Computed values

At the G0W0 from r2SCAN + r2SCAN relaxation energies level, a Si-for-O substitution in HZO (space group Cmmm, #65) (site 4g, first coordination shell of 1 Hf and 2 Zr, d$_{avg}$ = 2.10 Å) (remark: the host's gap may be too narrow; not converged with the cell's size; not checked against measurements) shows an E(4+/0) - E$_{VBM}$ of 4.30 eV.

At the HSE06 (partly with r2SCAN force constants) + T-matrix and Boltzmann transport level, As at an interstitial site in beta-silicon nitride (defect charge +2, spin moment 1 μ$_{B}$, 1×10²⁰ defects per cm³, phonon-electron scattering not included) (remark: the same calculation in r2SCAN missed its lab check on dopants that give free carriers; the defect's scattering is probably a little low; leaves out scattering by the defect's spin or reorientation; this method makes the pure crystal's conductivity far too high; rough, as an atom is too loosely held to be harmonic) shows an average phonon-defect scattering rate at 2 THz of 3.6 ns⁻¹, an average phonon-defect scattering rate at 3 THz of 7.1 ns⁻¹, an average phonon-defect scattering rate at 4 THz of 6.9 ns⁻¹, an average phonon-defect scattering rate at 6 THz of 43 ns⁻¹, an average phonon-defect scattering rate at 8 THz of 70 ns⁻¹ and an average phonon-defect scattering rate at 12 THz of 79 ns⁻¹.

At the HSE06 level, the Σ7 (321)[-111] symmetric tilt grain boundary in diamond-cubic Ge (remark: from thin grains and few k-points, so it can be tenths of an eV off) shows a computed E$_{g}$ of 0.71 eV, a highest filled level measured from the bulk valence band maximum of -0.07 eV and an E$_{LUL}$ − E$_{CBM}$,bulk of -0.08 eV.

According to PBE0-D3(BJ)//ωB97X-D3(BJ), the gas-phase ligand exchange MoF6 + BCl3 → MoClF5 + BCl2F (remark: not checked against measurements) has an enthalpy change at 298 K from the separated reactants to the singlet activated complex of step 2 of 2 of 40.8 kJ mol⁻¹.